Crystal	Space group	System	Functional	Remark	Result
ZnSe	-	Al–H defect pair (Al$_{Zn}$–H$_{i}$), trigonal C_3v center, charge q = 0	RPBE at r2SCAN's lattice	-	length of the Al–H bond at the defect center in a supercell of 64 lattice sites with single-k-point sampling 1.630 Å
hydroxylated m-HfO$_2$($\bar{1}$11), 2.3 terminal OH nm⁻² and 2.3 bridging OH nm⁻²	-	ordered monolayer of the silanetriol C18H40O3Si (O-H* + R-Si(OH)3 → O-Si(OH)2R* + H2O, R = octadecyl), molecular coverage 4.58 nm⁻², 2 per periodic cell	BEEF-vdW on rev-vdW-DF2 geometries	this kind of calculation missed its lab check; such changes were mostly too negative; the silanes aren't cross-linked	WF shift vs. uncoated substrate (flat-band vacuum-level step) -0.02 eV
aluminum and tantalum co-doped ZrO$_2$, monoclinic P21/c polymorph, 6.25% and 6.25% of cation sites respectively	-	lattice-matched to the polar phase's (001) plane under 0% biaxial strain, own minimum-energy orientation, cation disorder from a single Zr$_{28}$Al$_2$Ta$_2$O$_{64}$ SQS	r2SCAN+rVV10	not checked against measurements	film energy relative to the polar orthorhombic phase (Pca2_1) film -18.7 meV per formula unit
GaAs	-	Mg–N defect pair (Mg$_{Ga}$–N$_{As}$), charge -1, atom: Ga with 1 N at 2.02 Å and 3 As at 2.48 to 2.53 Å, 2.0 Å from the defect	HSE06 ΔSCF on r2SCAN geometries	such values missed their lab check, which had only other elements; one k-point can split like atoms by about 0.3 eV	Ga 2p binding energy shift with respect to the pristine bulk 0.02 eV
amorphous indium zinc oxide with an atomic In:Zn ratio of 5:1	-	In atom (bonded to 6 O at 2.04 to 2.36 Å), pristine structure from quench run 3	HSE06 on r2SCAN geometries	such values missed their lab check, which had only other elements; a learned potential made the glass	indium-115 quadrupolar coupling C_Q -199 MHz
m-HfO$_2$(010) clad between W(110) electrode layers	-	O vacancy (4.4 Å into the monoclinic HfO2(010) from the electrode's outer plane; nearest its centre are O at 2.0 Å, Hf at 2.3 Å and Hf at 2.4 Å) in a stack	PBEsol on r2SCAN geometries	atoms' shifts narrowly missed their lab check; one small model of the interface; a lower structure may be missing	initial-state O 1s BE with the defect minus that without it, for one atom 2.0 Å from the defect center 0.38 eV; initial-state Hf 4f BE with the defect minus that without it, for one atom 2.3 Å from the defect center 0.18 eV; initial-state Hf 4f BE with the defect minus that without it, for one atom 2.4 Å from the defect center 0.15 eV; initial-state Hf 4f BE with the defect minus that without it, for one atom 2.6 Å from the defect center 0.00 eV; initial-state O 1s BE with the defect minus that without it, for one atom 2.6 Å from the defect center 0.37 eV; initial-state contribution to the defect-induced O 1s binding-energy shift ΔE$_B$, averaged over 2 atoms at a distance of 2.7 Å from the defect center 0.17 eV
amorphous indium zinc oxide with an atomic In:Zn ratio of 2:1	-	O atom (bonded to 2 In and 2 Zn at 1.93 to 2.30 Å), pristine structure from quench run 8	r²SCAN	such values missed their lab check; a learned potential made the glass; the sign means little, as η is near 1	¹⁷O QCC (C_Q) 2.62 MHz; electric field gradient asymmetry parameter 0.97
α-Al2O3	R-3c	Cl on O's site next to Hf on Al's site, charge +1, spin 1/2, about C1 symmetry, nucleus: Cl with 3 Al at 2.13 to 2.27 Å and 1 Hf at 2.37 Å, part of the defect, 2.37 Å from the atom with the most spin	PBEsol on HSE06 geometries	the isotropic part lacks core polarization; in a test radical the isotropic part was over 25% off the all-electron value	³⁵Cl isotropic hyperfine coupling constant 2.58 MHz; anisotropic HFCC b for ³⁵Cl (A∥ = a$_{iso}$ + 2b) 1.27 MHz
hexagonal HfB$_2$	P6/mmm, No. 191	Rh$_{i}$ migration	PBEsol on r2SCAN geometries	not checked against measurements; may not be converged with the cell's size	transition-state solution energy of Rh, highest saddle, vs. elemental bulk Rh 11.21 eV
Ru(dmbd)(CO)3 adsorbed on Ru(10-15) precovered with 11.8 H per nm²	-	1.69 nm² cell, dmbd: 2,3-dimethylbutadiene	rev-vdW-DF2	an adsorbed state may be short-lived; it may split as it lands	shortest bond from adsorbate Ru to surface Ru 2.69 Å; smallest bond length between C of the adsorbate and Ru of the surface 2.01 Å; smallest bond length between O of the adsorbate and Ru of the surface 2.24 Å; longest intra-adsorbate C-C bond length 1.51 Å; max. Ru-C bond length (adsorbate) 2.25 Å; max. C-O bond length (adsorbate) 1.23 Å
TS2 structure on the Zr–O cleavage pathway of Zr(OH)$_3$-OZr(OH)$_3$ (a molecular model of ZrO$_2$) reacting with H$_3$PO$_4$ in water	-	3 further explicit waters, etchant at 1 mol/L, a path on which the metal first binds the new group; at this point: H transfer	B3LYP-D4/C-PCM	-	interatomic distance r(Zr-O) for the bond to the departing group 2.137 Å; imaginary frequency magnitude 951 cm⁻¹
Ta-terminated θ-TaN(0001) surface, free of adsorbates	-	etch step SF6(g) → 3 F (each on 1 Ta) + SF3 (near the surface, with no covalent bond to it), where the SF3 is held as a cation (SF6 breaking its S-F bond), periodic surface cell, 0.89 nm² in area	r2SCAN+rVV10	the surface is metastable, as it has a lower form	QTAIM charge of the reacting Ta atom in the transition state 0.94 e; QTAIM charge of the reacting S atom in the transition state 3.72 e; QTAIM charge of the reacting F atom in the transition state -0.64 e